{"formula": "tetragonal Zr2PdNiCu2Ga2", "sg": "P-4m2", "case": "neutral Ni-on-Ga antisite, 32-atom simulation cell, with respect to the elemental phases", "xc": "GAM", "remark": "doubtful: it includes the strain energy of another functional's geometry", "ΔEf [eV]": 1.83}
{"formula": "Rb2PbTe2", "sg": "Ibam", "case": "neutral Pb vacancy, 30-atom cell, from the pure elements", "xc": "r²SCAN+rVV10", "remark": "doubtful: it includes the strain energy of another functional's geometry", "ΔEf [eV]": 1.17}
{"formula": "orthorhombic MoIrSi", "sg": "Pnma", "case": "neutral Mo-on-Ir antisite, 24-atom simulation cell, with respect to the elemental phases", "xc": "r²SCAN-L", "remark": "doubtful: it includes the strain energy of another functional's geometry", "ΔEf [eV]": 1.42}
{"formula": "cubic Ba2CdTeO6", "sg": "Fm-3m", "case": "neutral Cd-on-Ba antisite, 30-atom simulation cell, with respect to the elemental phases", "xc": "DFT (PBEsol)", "remark": "doubtful: the cell's symmetry or starting geometry may have kept it from a lower structure", "ΔEf [eV]": 6.25}
{"formula": "tetragonal Cd3Se2Te", "sg": "I-4m2", "case": "neutral Cd interstitial, 30-atom simulation cell, with respect to the elemental phases", "xc": "DFT (PBEsol)", "ΔEf [eV]": 1.93}
{"formula": "tetragonal Mg2Sc2Pd", "sg": "I4/mmm", "case": "neutral Mg-on-Pd antisite, 25-atom simulation cell, with respect to the elemental phases", "xc": "DFT (r2SCAN)", "ΔEf [eV]": 1.83}
{"formula": "monoclinic Rb3KCu2P2", "sg": "Pm", "case": "neutral vacant P site (8-fold site), 32-atom simulation cell, with respect to the elemental phases", "xc": "DFT (PBEsol)", "remark": "doubtful", "ΔEf [eV]": 3.46}
{"formula": "monoclinic Pb6S2SeTe3", "sg": "C2", "case": "neutral vacant S site (site 2 of 2), 36-atom simulation cell, with respect to the elemental phases", "xc": "DFT (LDA)", "remark": "doubtful: it includes the strain energy of another functional's geometry", "ΔEf [eV]": 2.40}
{"formula": "hexagonal TiNiC", "sg": "P-62m", "case": "neutral vacant Ni site, 27-atom simulation cell, with respect to the elemental phases", "xc": "DFT (PBEsol)", "ΔEf [eV]": 1.01}
{"formula": "tetragonal Sr2CaCu2", "sg": "P4/mbm", "case": "neutral Ar in an interstitial position, 30-atom simulation cell, with respect to the elemental phases", "xc": "DFT (r2SCAN)", "ΔEf [eV]": 2.61}
{"formula": "orthorhombic InAlPSb", "sg": "Pmm2", "case": "neutral vacant In site (site 1 of 3), 24-atom simulation cell, with respect to the elemental phases", "xc": "AM05", "remark": "doubtful: it includes the strain energy of another functional's geometry", "ΔEf [eV]": 1.30}
{"formula": "orthorhombic Ga5AlAs2Sb4", "sg": "Pmm2", "case": "neutral H in an interstitial position, 24-atom simulation cell, with respect to the elemental phases", "xc": "BEEF-vdW", "remark": "doubtful: it includes the strain energy of another functional's geometry", "ΔEf [eV]": 1.64}
{"formula": "tetragonal Sc5Pd2Au", "sg": "I4/mcm", "case": "neutral Sc-on-Au antisite, 32-atom simulation cell, with respect to the elemental phases", "xc": "PET-OMat-S (machine-learned potential)", "ΔEf [eV]": 2.23}
{"formula": "tetragonal CuIn2", "sg": "I41/acd", "case": "neutral vacant In site (11-fold site), 24-atom cell, Cu-rich growth conditions", "xc": "SOGGA", "remark": "doubtful: it includes the strain energy of another functional's geometry", "ΔEf [eV]": 1.34}
{"formula": "tetragonal BaPd2PSb", "sg": "I4/mmm", "case": "neutral vacant Pd site (next to 4 Sb), 30-atom simulation cell, with respect to the elemental phases", "xc": "PET-OMat-S (machine-learned potential)", "ΔEf [eV]": 1.13}
{"formula": "In2Ga2SSe3", "sg": "P3m1", "case": "neutral S interstitial, 48-atom cell, from the pure elements", "xc": "DFT (LDA)", "remark": "doubtful: it includes the strain energy of another functional's geometry", "ΔEf [eV]": 0.92}
{"formula": "NaLiSn2Br6", "sg": "R3", "case": "neutral Na-on-Sn antisite (site 1 of 2), 30-atom cell, from the pure elements", "xc": "SevenNet-0+D3(BJ) (machine-learned potential)", "ΔEf [eV]": -1.59}
{"formula": "TiIr2In", "sg": "I4/mmm", "case": "neutral In-on-Ti antisite, 32-atom cell, from the pure elements", "xc": "hybrid DFT (HSE06)", "remark": "doubtful: it includes the strain energy of another functional's geometry", "ΔEf [eV]": 2.29}
{"formula": "tetragonal In2SbBi", "sg": "P-4m2", "case": "neutral Sb-on-In antisite, 32-atom simulation cell, with respect to the elemental phases", "xc": "mBEEF", "remark": "doubtful: it includes the strain energy of another functional's geometry", "ΔEf [eV]": 1.28}
{"formula": "rhombohedral SrCaNI", "sg": "R3m", "case": "neutral Sr-on-Ca antisite, 28-atom simulation cell, with respect to the elemental phases", "xc": "r²SCAN+rVV10", "ΔEf [eV]": 0.16}
{"formula": "tetragonal Hg4SSeTe2", "sg": "I-42m", "case": "neutral vacant Te site, 32-atom simulation cell, with respect to the elemental phases", "xc": "r²SCAN+D3(BJ)", "ΔEf [eV]": 2.36}
{"formula": "vacancy-ordered double perovskite potassium hexachlorotitanate", "case": "neutral vacant Cl site, 36-atom simulation cell, with respect to the elemental phases", "xc": "DFT (PBEsol)", "ΔEf [eV]": 1.99}
{"formula": "triclinic ordered InP0.5Sb0.5", "sg": "P1", "case": "neutral P-on-Sb antisite (site 2 of 2), 36-atom simulation cell, with respect to the elemental phases", "xc": "MACE-MPA-0 (machine-learned potential)", "ΔEf [eV]": -0.05}
{"formula": "PtGaSi", "sg": "P4/nmm", "case": "neutral Ga-on-Si antisite, 24-atom cell, from the pure elements", "xc": "MACE-MPA-0 (machine-learned potential)", "ΔEf [eV]": -0.29}
{"formula": "Ba3Ge2Te6", "sg": "I4/mmm", "case": "neutral Te vacancy (6-fold site), 33-atom cell, from the pure elements", "xc": "MACE-MPA-0 (machine-learned potential)", "ΔEf [eV]": 0.38}
{"formula": "monoclinic WMoSSe3", "sg": "P21/m", "case": "neutral S-on-W antisite, 24-atom simulation cell, with respect to the elemental phases", "xc": "DFT (LDA)", "remark": "doubtful: it includes the strain energy of another functional's geometry", "ΔEf [eV]": 4.69}
{"formula": "trigonal InAlAsSb", "sg": "P3m1", "case": "neutral As-on-Sb antisite (next to 4 In), 32-atom simulation cell, with respect to the elemental phases", "xc": "PET-MAD-S 1.6 (machine-learned potential)", "ΔEf [eV]": -0.41}
{"formula": "orthorhombic In5Ga2P2As5", "sg": "Imm2", "case": "neutral vacant Ga site, 28-atom simulation cell, with respect to the elemental phases", "xc": "DFT (r2SCAN)", "remark": "doubtful: it includes the strain energy of another functional's geometry", "ΔEf [eV]": 4.00}
{"formula": "tetragonal Y2Au3AgGa4", "sg": "P-4m2", "case": "neutral Au-on-Ga antisite (site 3 of 3), 30-atom simulation cell, with respect to the elemental phases", "xc": "PET-MAD-S 1.6 (machine-learned potential)", "ΔEf [eV]": 0.87}
{"formula": "In5Ga3P3As5", "sg": "Pmm2", "case": "neutral In vacancy (next to 3 As and 1 P), 32-atom cell, from the pure elements", "xc": "DFT (PBEsol)", "ΔEf [eV]": 3.22}
{"formula": "rhombohedral Mg4Pd3", "sg": "R-3", "case": "neutral vacant Pd site, 28-atom cell, Mg-rich growth conditions", "xc": "hybrid DFT (HSE06)", "remark": "doubtful: it includes the strain energy of another functional's geometry", "ΔEf [eV]": 0.11}
{"formula": "tetragonal Sc5IrPt4", "sg": "P4/mmm", "case": "neutral vacant Ir site, 40-atom simulation cell, with respect to the elemental phases", "xc": "PET-OMAD-S (machine-learned potential)", "ΔEf [eV]": 2.10}